DFT results

Si in Fd-3m, interstitial Si at the perfect screw dislocation, Burgers vector 1/2⟨110⟩, line along ⟨110⟩, core structure: glide set, reconstructed with a double period, one defect per 15.4 Å of line by r²SCAN (remark: not checked against measurements) -> Fermi level above the bulk VBM at which the defect at the core changes between charge states 0 and -1 0.52 eV, (+2/+1) transition level above the bulk valence band maximum for the defect in bulk material 0.42 eV, (+1/0) transition level above the bulk valence band maximum for the defect in bulk material 0.47 eV
cubic gallium arsenide in F-43m, O_As substitutional defect in the As core of a pure-edge Lomer dislocation, Burgers vector 1/2⟨110⟩, line along ⟨110⟩, glide plane (001), core structure: 5/7 ring, one defect per 16.0 Å of line by HSE06 on r2SCAN geometries (remark: not checked against measurements; includes the potential of a charged line, which depends on the cell; the crystal between the cell's cores is strongly sheared) -> Fermi level above the bulk VBM at which the defect at the core changes between charge states +1 and -1 0.66 eV
InP in F-43m, P vacancy at the P core of the perfect 60° dislocation, Burgers vector 1/2⟨110⟩, line along ⟨110⟩, glide plane (111), core structure: glide set, with a 5/7 ring and a single period, one defect per 16.7 Å of line by r²SCAN (remark: not checked against measurements; includes the potential of a charged line, which depends on the cell) -> Fermi level above the bulk VBM at which the defect at the core changes between charge states +1 and -1 0.81 eV
SiC in P63mc, Cl on C's site at the C core of the Frank partial of vacancy type, 4H polytype, Burgers vector 1/4[0001], line along ⟨11-20⟩, fault plane (0001), lowest core structure found, one defect per 12.3 Å of line by r²SCAN (remark: not checked against measurements) -> Fermi level above the bulk VBM at which the defect at the core changes between charge states +1 and 0 0.74 eV, (+3/+2) transition level above the bulk valence band maximum for the defect in bulk material 1.36 eV, (+2/+1) transition level above the bulk valence band maximum for the defect in bulk material 1.81 eV, (+1/0) transition level above the bulk valence band maximum for the defect in bulk material 2.05 eV, (0/-1) transition level above the bulk valence band maximum for the defect in bulk material 2.45 eV
cubic zinc sulfide in F-43m, Ag_i at the Zn-terminated core of the 30° Shockley partial, Burgers vector 1/6⟨112⟩, line along ⟨110⟩, glide plane (111), core structure: glide set, unreconstructed, one defect per 15.2 Å of line by r²SCAN (remark: not checked against measurements; includes the potential of a charged line, which depends on the cell) -> Fermi level above the bulk VBM at which the defect at the core changes between charge states +1 and -1 1.28 eV